YAuP2 in I-4m2 by r²SCAN => resistivity times mean free path, ρλ (in the basal plane) 30.06 10⁻¹⁶ Ω m², resistivity times mean free path, ρλ (along c) 36.46 10⁻¹⁶ Ω m²
Ag3BiTe4 in C2/m, monoclinic by LAK => calculated band gap 0.00 eV
In3Ga2As4Sb in R3m, rhombohedral, ε_biax = +2% in the (0001) plane by r²SCAN+D3(BJ)-ATM => volume 27.9 Å³/atom
NaLi2BiBr6 in R-3, rhombohedral, ε_biax = +2.25% in the (0001) plane by PET-MAD-S 1.6+D3(BJ) (machine-learned potential) => volume 28.8 Å³/atom